First-principles data

When monolayer PdSe2 in contact with Sb(0001) is calculated with r2SCAN+rVV10 with HSE06 band edges (remark: this method failed a lab check: a barrier's change between two contacts, against spectra), the Ec − EF at the interface is 0.787 eV and the EF − Ev at the interface is 1.458 eV. We ran r2SCAN with HSE06 band edges on β-Ga2O3(100) contacted by RuSb (remark: this method failed its lab check) and found that its Ec − EF at the interface is 1.02 eV and its EF − Ev at the interface is 3.16 eV. We ran r2SCAN with HSE06 band edges on Nb3Os on 3C-SiC(001) (remark: this method failed its lab check) and found that its Ec − EF at the interface is 0.70 eV and its EF − Ev at the interface is 1.52 eV. When ZnTe(110) contacted by PtGa2 is calculated with r2SCAN with HSE06 band edges (remark: this method failed a lab check: a barrier's change between two contacts on one III–V crystal; this method failed a lab check: a barrier's change between two nitrides or other such compounds on Si or Ge), the Ec − EF at the interface is 1.17 eV and the EF − Ev at the interface is 0.79 eV. When Fm-3m ScSe(100) on Cmcm Gd3NbO7(010) is calculated with r2SCAN+rVV10 with HSE06 band edges (remark: this method failed a lab check: a barrier's change between two metals on one substrate; 4f levels left out), the Ec − EF at the interface is 0.83 eV and the EF − Ev at the interface is 3.43 eV. When Co(0001) on Hf-ended SrHfO3(010) (orthorhombic perovskite structure) is calculated with r2SCAN+rVV10 with HSE06 band edges, the Ec − EF at the interface is 2.56 eV. We ran r2SCAN with HSE06 band edges on CdS(0001) contacted by LaOs2 (remark: this method failed its lab check) and found that its Ec − EF at the interface is -0.45 eV and its EF − Ev at the interface is 2.62 eV. We ran r2SCAN+rVV10 with HSE06 band edges on Fm-3m TaN(100) on F-43m BN(110) (remark: this method failed a lab check: a barrier's change between two metals on one substrate) and found that its Ec − EF at the interface is 3.42 eV and its EF − Ev at the interface is 2.38 eV. When β-Ga2O3(001) contacted by TiCu2Al is calculated with r2SCAN with HSE06 band edges (remark: this method failed its lab check), the Ec − EF at the interface is -0.09 eV and the EF − Ev at the interface is 4.28 eV. When tetragonal Ti5Si4(001) on a cubic RbH(100) substrate is calculated with r2SCAN+rVV10 with HSE06 band edges (remark: this method failed a lab check: a barrier's change between two metals on one substrate), the Ec − EF at the interface is 0.90 eV and the EF − Ev at the interface is 3.00 eV. We ran HSE06 on Ge substituting for Si at the type-B CoSi2(111)/Si(111) interface (1.95×10¹⁴ cm⁻²) (remark: an idealized interface; the same calculation in r2SCAN failed its lab check) and found that its electron Schottky barrier height is 0.69 eV and its Schottky barrier height for holes is 0.47 eV. We ran r2SCAN+rVV10 with HSE06 band edges on tetragonal Hf2Si(101) on a hexagonal SrCuAs(10-10) substrate (remark: this method failed a lab check: a barrier's change between two metals on one substrate) and found that its Ec − EF at the interface is 0.58 eV and its EF − Ev at the interface is -0.06 eV.